{"compound": "the aqueous cleavage of the Ti-O bond of TiF3-OTi(OH)3 (a cluster model of TiO2) by acid hydrolysis with H3O⁺", "system": "3 further explicit waters, etchant at 1 mol/L, hydrolysis", "method": "PBE0-D3(BJ)/SMD//B3LYP-D4", "remark": "this method missed its lab check; the metal has fewer neighbors than in many solids, so may react far more easily than its film; the metal may hold too few waters; ωB97M-V's barriers on metals are below measured ones; forms with a further bridge, which can be much lower, were left out", "activation free energy at 25 °C (largest rise from the reactants or any earlier minimum) [kJ mol⁻¹]": 51.9, "log10 of the pseudo-first-order Eyring rate constant per bond in s⁻¹ at 25 °C and 1 mol/L etchant": 3.7}
{"compound": "aqueous scission of the aluminum–nitrogen bond in AlCl2(H2O)-NHAl(OH)2(H2O) (a molecular model for AlN) by HF in the presence of H3O⁺", "system": "3 further explicit waters, etchant at 1 mol/L, its parts already together, a path on which the metal first binds the new group", "method": "ωB97M-V/SMD//B3LYP-D4", "remark": "this method missed its lab check; the metal has fewer neighbors than in many solids, so may react far more easily than its film; the metal may hold too few waters; ωB97M-V's barriers on metals are below measured ones; forms with a further bridge, which can be much lower, were left out", "activation free energy at 25 °C (largest rise from the reactants or any earlier minimum) [kJ mol⁻¹]": 59.3, "log10 of the Eyring rate constant per bond (s⁻¹) at 25 °C and 1 M preassociated etchant": 2.4}